Calculated properties

Calculations on the calcium zinc germanide Ca5Zn4Ge (P4/mmm) with r2SCAN meta-GGA yield a mean net atomic charge of Ca from Bader analysis of 1.30 e, a mean net atomic charge of Zn from Bader analysis of -1.24 e and a mean net atomic charge of Ge from Bader analysis of -1.53 e.

Calculations on intermetallic Ta4CoCu (P4/mcc) with r2SCAN meta-GGA yield a L* of 80, an a* of -3, a yellowness (b*) of 2 and a CIE 1976 a,b chroma of 4.

With r2SCAN meta-GGA, we obtain for Fe3GeC (Cmcm) a nearest-neighbour Fe–C distance of 1.90 Å and a nearest-neighbour Fe–Ge distance of 2.46 Å.

Calculations on the rubidium molybdenum bromide Rb3Mo2Br9 (P63/mmc) with r2SCAN+U+rVV10 yield a splitting between the top valence band and the next same-spin band of 0.00 eV.